First-principles data

Calculations on H bound to the Pd vacancy in palladium silicide [#189] (lowest in energy of the symmetry-distinct Pd sites, H–Pd coordination number 2) with RPBE on rescaled r²SCAN geometries (remark: not checked against measurements) yield an interstitial H–vacancy binding energy without zero-point correction (positive = attractive) of 0.33 eV and a vacancy trap binding energy for the hydrogen interstitial (attraction positive, r2SCAN ZPVE included) of 0.30 eV.

With r2SCAN meta-GGA, we obtain for H trapped at a vacancy of C in V2AlC [P63/mmc] (H next to 6 V) (remark: not checked against measurements) an interstitial H–vacancy binding energy without zero-point correction (positive = attractive) of 1.21 eV and a vacancy trapping energy of interstitial hydrogen with zero-point correction (positive when trapping is favorable) of 1.21 eV.